Task: estimate the optB88-vdW result for the neutral W vacancy in NbS4W (space group P-6m2) (24-site supercell).
Answer: density of states within about 0.4 eV of the Fermi level 0.681 states/eV per atom

Task: estimate the DFT-PBE result for a neutral Te-on-Nb antisite (next to 2 Se and 4 Te) in NbSeTe (space group Cm) (27-atom cell).
Answer: density of states within about 0.4 eV of the Fermi level 0.471 states/eV per atom

Task: estimate the rev-vdW-DF2 result for WVS4 (space group P-6m2).
Answer: density of states within about 0.4 eV of the Fermi level 0.319 states/eV per atom, spin polarisation near the Fermi level -17.13 % and largest spin moment on one atom 0.642 μB

Task: estimate the GFN1-xTB (tight binding) result for Ta substituting for Nb in NbMoSe4 (space group P-3m1) (16.7% Ta).
Answer: density of states within about 0.4 eV of the Fermi level 0.527 states/eV per atom

Task: estimate the DFT-r2SCAN result for Au at the Mg position in Al3LaMg2 (space group P6/mmm) (1 of 12 replaced).
Answer: density of states within about 0.4 eV of the Fermi level 0.443 states/eV per atom

Q: What does DFT-PBEsol give for Co at the Ti position in Fe5Ti3 (space group Im-3m) (8.33% Co doping)?
A: The density of states within about 0.4 eV of the Fermi level is 0.720 states/eV per atom, the spin polarisation near the Fermi level is 1.94 %, the net spin moment of the cell is 23.69 μB and the largest spin moment on one atom is 2.443 μB.

Task: estimate the DFT (LDA) result for NbWS2Se2 (space group P-6m2).
Answer: density of states within about 0.4 eV of the Fermi level 0.421 states/eV per atom

Q: What does DFT-PBE give for B at the C position (site 3 of 3) in C5Ta4Zr (space group R-3m) (5% B doping)?
A: The density of states within about 0.4 eV of the Fermi level is 0.290 states/eV per atom.

Task: estimate the DFT-r2SCAN result for As3GaIn5N3 (space group P31m).
Answer: density of states within about 0.4 eV of the Fermi level 0.170 states/eV per atom

Q: What does revPBE give for neutral Ir on the Rh site in IrO4Rh (space group Cmmm) (24-site supercell)?
A: The density of states within about 0.4 eV of the Fermi level is 0.510 states/eV per atom.

Task: estimate the DFT-PBE result for CrMoN4W2 (space group Cm).
Answer: density of states within about 0.4 eV of the Fermi level 0.537 states/eV per atom, spin polarisation near the Fermi level 19.18 % and largest spin moment on one atom 1.587 μB

Task: estimate the r2SCAN+rVV10 result for Cl substituting for S in Janus PtSSe (space group P3m1) (25% Cl).
Answer: density of states within about 0.4 eV of the Fermi level 0.303 states/eV per atom

Task: estimate the DFT-r2SCAN result for NbSe3TaTe5 (space group P1).
Answer: density of states within about 0.4 eV of the Fermi level 0.292 states/eV per atom and energy of mixing from TaNbTe8 and TaNbSe8 in the P422 structure -2.121 meV/atom

Q: What does PBE+D3(BJ) give for neutral H in an interstitial position in MoNbS4 (space group P-6m2) (24-site supercell)?
A: The density of states within about 0.4 eV of the Fermi level is 0.267 states/eV per atom.

Q: What does DFT-PBE give for Pb substituting for Sn in A15 V3Sn (space group Pm-3n) (12.5% Pb) (remark: doubtful)?
A: The density of states within about 0.4 eV of the Fermi level is 1.218 states/eV per atom.

Q: What does AM05 give for Cd at the Li position in Hg3Li (space group P63/mmc) (+1.2% (0001) epitaxial strain, dopant fraction 1/6)?
A: The density of states within about 0.4 eV of the Fermi level is 0.265 states/eV per atom.